DFT results

MgCdY6Al4 (space group P4/mmm) was studied in DFT-HSE06, where its formation enthalpy equals -0.4 eV atom⁻¹.

Within rSCAN, RuMo (space group No. 166) is found to have a formation enthalpy of 0.1 eV atom⁻¹.

Nb₂NaKO₆ (space group No. 38) was studied in DFT-PBEsol, where its formation enthalpy equals -2.6 eV atom⁻¹.

Fe3As (space group Pm-3n) was studied in DFT (LDA) (remark: doubtful: it includes the strain energy of another functional's geometry), where its formation enthalpy equals -0.1 eV atom⁻¹.

Ni₃IrY₄ (space group No. 139) was studied in r²SCAN+rVV10 (remark: doubtful: it includes the strain energy of another functional's geometry), where its formation enthalpy equals -0.5 eV atom⁻¹.

Within LAK, Ag₄SrGe₃ (space group No. 123) (remark: doubtful: it includes the strain energy of another functional's geometry) is found to have a formation enthalpy of 0.0 eV atom⁻¹.

Nb₇Mo₃ (space group No. 12) was studied in SevenNet-l3i5 (machine-learned potential), where its formation enthalpy equals -0.1 eV atom⁻¹.

Within PET-OMat-S (machine-learned potential), Rb2GeBr3Cl2I (space group Cm) is found to have a formation enthalpy of -1.3 eV atom⁻¹.

Within rSCAN, Rb3NbSeTe3 (space group R3m) (remark: doubtful: it includes the strain energy of another functional's geometry) is found to have a formation enthalpy of -1.1 eV atom⁻¹.

Al₃In₂As₃Sb₂ (space group No. 44) was studied in DFT-r2SCAN, where its formation enthalpy equals -0.4 eV atom⁻¹.

PdKCsSe₂ (space group No. 44) was studied in SCAN (remark: doubtful: it includes the strain energy of another functional's geometry), where its formation enthalpy equals -1.0 eV atom⁻¹.

Within DFT-r2SCAN, Ni₄PdCo₂ (space group No. 107) (remark: doubtful: it includes the strain energy of another functional's geometry) is found to have a formation enthalpy of 0.0 eV atom⁻¹.

TiNb2Ga3 (space group Cmmm) was studied in WC (remark: doubtful: it includes the strain energy of another functional's geometry), where its formation enthalpy equals -0.4 eV atom⁻¹.

Within optPBE-vdW, Sn₂Zn₄Rh₈CdMg (space group No. 139) is found to have a formation enthalpy of -0.4 eV atom⁻¹.

Within r²SCAN+D3(BJ), PtNbZr₂S₈ (space group No. 44) is found to have a formation enthalpy of -1.2 eV atom⁻¹.

Within DFT-r2SCAN, Ru₆Pd (space group No. 166) is found to have a formation enthalpy of 0.1 eV atom⁻¹.

Within WC, Ti3Pb (space group Cmcm) (remark: doubtful: it includes the strain energy of another functional's geometry) is found to have a formation enthalpy of -0.1 eV atom⁻¹.

GaIn₄N₂As₃ (space group No. 8) was studied in SCAN+rVV10 (remark: doubtful: it includes the strain energy of another functional's geometry), where its formation enthalpy equals -0.1 eV atom⁻¹.

Within DFT-PBEsol, AlGaNSb (space group No. 8) (ordered, space group Cm, 50% unlike pairs) is found to have a formation enthalpy of -0.3 eV atom⁻¹.

Within PET-MAD-S 1.6 (machine-learned potential), SrGeCl₆ (space group No. 166) is found to have a formation enthalpy of -1.6 eV atom⁻¹.

Pd₃Fe₅Mn₂ (space group No. 10) was studied in DFT-HSE06 (remark: doubtful), where its formation enthalpy equals -0.2 eV atom⁻¹.

Within DFT-r2SCAN, Ba₃PSb (space group No. 59) is found to have a formation enthalpy of -1.3 eV atom⁻¹.

Pt₂HfSe₆ (space group No. 12) was studied in DFT (LDA), where its formation enthalpy equals -0.7 eV atom⁻¹.

Within DFT-r2SCAN, AgSrO₂ (space group No. 123) is found to have a formation enthalpy of -1.7 eV atom⁻¹.